{"formula": "Ir1 Mn1 Ti4", "sg": "P4/mmm", "xc": "r2SCAN", "mean Bader charge on titanium atoms [e]": 0.81, "mean Bader charge on manganese atoms [e]": -1.30, "mean Bader charge on iridium atoms [e]": -1.86}
{"formula": "O12 Sc6 V1", "sg": "R-3", "xc": "r2SCAN", "Sc 3d electron count per atom (filled states)": 1.2, "centre of gravity of the occupied Sc 3d states with respect to the Fermi energy [eV]": -2.43, "V 3d electron count per atom (filled states)": 2.8, "centre of gravity of the occupied V 3d states with respect to the Fermi energy [eV]": -3.59, "O 2p electron count per atom (filled states)": 4.9, "centre of gravity of the occupied O 2p states with respect to the Fermi energy [eV]": -1.98}
{"formula": "Ac1 As1 O1", "sg": "Cmcm", "xc": "r2SCAN", "electric field gradient V_zz at O [×10²¹ V/m²]": -0.52, "asymmetry parameter of the electric field gradient at O": 0.60, "magnitude of the O quadrupole coupling constant [MHz]": 0.323, "highest NQR transition frequency for O [MHz]": 0.091}
{"formula": "MgSiF6·6H2O", "sg": "P21/c", "xc": "r2SCAN+rVV10", "nearest-neighbour H–O distance [Å]": 0.97, "nearest-neighbour Si–F distance [Å]": 1.69, "nearest-neighbour Mg–O distance [Å]": 2.04}